Within BEEF-vdW, O(i)^× in rhombohedral MgLa2FeO6 (R-3) (40-site supercell) is found to have a N(E) within ~0.4 eV of E_F of 0.312 states/eV per atom, a spin polarization near E_F of -99.83 %, a total magnetization of the cell of 8 μB and a maximum spin magnetic moment on a single atom of 1.742 μB. the (100) tetragonal LaGaAl3 surface (I4mm) (4.3 Å thick film) was studied in r²SCAN+rVV10+SOC (remark: doubtful: it includes the strain energy of another functional's geometry), where its surface energy per unit area equals 1.19 J m-2. Within HSE, the (010) orthorhombic AgCu5 surface (Cmmm) (21.9 Å thick film) is found to have a work function φ of 4.22 eV. the (110) monoclinic Pd2NiAu3Sn6 surface (C2/m) (12.1 Å thick film) was studied in HSE (remark: doubtful: it includes the strain energy of another functional's geometry), where its surface energy per unit area equals 0.92 J m-2. V(Bi)^× (site 2 of 2) in tetragonal ZrPd12Bi3 (P4/mmm) (32-site supercell) was studied in r²SCAN+D3(BJ)-ATM, where its N(E) within ~0.4 eV of E_F equals 0.460 states/eV per atom. the (110) monoclinic V4Mo5 surface (C2/m) (7.4 Å thick film) was studied in r²SCAN, where its mean distance to the closest neighbouring atom equals 2.490 Å, its separation of the film's two opposite outermost atomic planes equals 5.965 Å and its shortest nearest-neighbor distance equals 2.418 Å. the (010) monoclinic IrSbP surface (P21/c) (6.2 Å thick film) was studied in HSE, where its theoretical E_gap equals 0.86 eV. Experiment gives undoped Cu2ZnSnSe4 (kesterite, I-4) a band gap of 1.05 eV (direct, at zone centre, diffuse reflectance and transmission). Within HSE, Ir(Sn) in kesterite-type CZTSe (12.5% Ir-doped) (remark: doubtful: the cells may be in different spin or electronic states, so their differences needn't come from the stated change) is found to have a theoretical largest eigenvalue gap in the neighborhood of the Fermi level of 0.858 eV.